Computed values

Ca2Al2O5 in Ima2, Ge substituting for Al (4-fold site), 1 in 8; r²SCAN; net spin moment of the cell: 1 μB; largest spin moment on one atom: 0.174 μB